Simulation summary

We ran SOGGA on BaCuSb (space group P63/mmc, #194) and found that its Hill shear modulus is 32.39 GPa, its Hill-averaged Young's modulus is 80.52 GPa, its single-crystal elastic constant C11 is 108.9 GPa, its single-crystal elastic constant C12 is 34.09 GPa, its single-crystal elastic constant C13 is 32.21 GPa and its single-crystal elastic constant C33 is 67.45 GPa.

We ran BEEF-vdW on CuAu-ordered CuInS2 (space group P-4m2) and found that its Hill shear modulus is 24.30 GPa, its Hill-averaged Young's modulus is 64.26 GPa, its single-crystal elastic constant C11 is 103.5 GPa, its single-crystal elastic constant C12 is 29.26 GPa, its single-crystal elastic constant C13 is 49.48 GPa and its single-crystal elastic constant C33 is 78.26 GPa.

When Mg3SSeTe2Zn (space group Pm, #6) (2 + 2 superlattice) is calculated with PET-MAD-S 1.6 (machine-learned potential), the Hill shear modulus is 18.60 GPa, the Hill-averaged Young's modulus is 49.07 GPa, the Poisson's ratio from the Hill-averaged bulk and shear moduli is 0.319, the longitudinal sound speed in the polycrystalline material is 4.304 km/s, the shear sound speed (polycrystalline) is 2.219 km/s and the Debye temperature from elastic constants is 244.4 K.

We ran MACE-MPA-0 (machine-learned potential) on Bi2NiSn (space group P3m1, #156) and found that its Hill shear modulus is 5.80 GPa, its Hill-averaged Young's modulus is 16.59 GPa, its single-crystal elastic constant C11 is 48.71 GPa, its single-crystal elastic constant C12 is 38.61 GPa, its single-crystal elastic constant C13 is 30.40 GPa and its single-crystal elastic constant C33 is 69.58 GPa.